First-principles data

Within r2SCAN, the (100) surface of Au2GeBi2 (space group P-1) (7.9 Å film) is found to have an electron work function of 4.16 eV. Within PBEsol+DMFT, Mn-site W (W_Mn) in L12 MnNi3 (1 in 8) is found to have a maximum PM-phase persistent d-shell moment of 3.435 μ_B and an instantaneous d-shell moment (maximum over sites) of 3.615 μ_B. Within r2SCAN+D3(BJ), a 2D sheet of Ga2TeSe (space group C2/m) (2 layers) is found to have an electron band mass of 0.25 m₀. The (110) surface of Au5Cu (space group P4/mmm) (6.1 Å film) was studied in HSE06 (remark: doubtful: it includes the strain energy of another functional's geometry), where its surface energy σ equals 1.03 J/m². Within r2SCAN, O-site N (N_O) (site 6 of 6) in MnI2O6 (space group P21) (4.17% N) (remark: not the ground state) is found to have a net μ_spin per cell of 19 μ_B and a largest atomic spin magnetic moment of 4.487 μ_B. The (100) surface of KMnTe2 (space group I-4m2) (8.5 Å film) was studied in HSE06, where its net spin moment equals 1.00 μB per atom. Within SevenNet-0 (machine-learned potential), ScZr2Al (space group P4/mmm) (remark: doubtful: it relaxed to a cell whose proportions differ from the given one's by over 8%) is found to have an arithmetic mean of the Voigt and Reuss shear moduli of 15.84 GPa, a Hill-averaged Young's modulus of 44.91 GPa, an elastic stiffness constant C11 of 111.8 GPa, an elastic stiffness constant C12 of 85.08 GPa, an elastic stiffness constant C13 of 80.90 GPa and an elastic stiffness constant C33 of 103.5 GPa. Eu2Zn4SiGe3 (space group Amm2) was studied in BLYP+U+SOC, where its electronic density of states near the Fermi level (within about 0.4 eV) equals 0.303 states/eV per atom, its largest atomic spin magnetic moment equals 6.705 μ_B and its maximum on-site orbital magnetic moment (absolute value) equals 0.030 μ_B. A neutral B interstitial in CaYIr4 (space group F-43m) (24-atom cell) was studied in r2SCAN, where its displacement d_max of the most displaced host atom equals 0.493 Å. The (11-20) surface of La2FeCoO6 (space group R-3) (10.9 Å film) was studied in HSE12, where its net spin moment equals 0.60 μB per atom. Within rVV10, a 2D sheet of H4NI (space group P4/nmm) (2 layers) is found to have an electron band mass of 0.38 m₀. Within r2SCAN+rVV10, Cu substituting for Cd in Cd2MnSbO6 (space group C2/m) (1 in 8) (remark: not the ground state; doubtful) is found to have a calculated max. energy gap near EF of 0.448 eV. the K2Na2HgAs2(11-20) surface (space group R-3m) (5.3 Å film) was studied in BLYP, where its calculated Eg^dir equals 0.956 eV. Within PBEsol, the LuSn2(001) surface (space group Cmcm) (4.3 Å film) is found to have a surface energy σ of 0.92 J/m². A 2D sheet of β-arsenic telluride (1 layer) was studied in MS2, where its electron band mass equals 0.07 m₀. Within HSE06, the PdGaAl(100) surface (space group I4mm) (6.7 Å film) (remark: doubtful: it includes the strain energy of another functional's geometry) is found to have a surface energy σ of 1.16 J/m².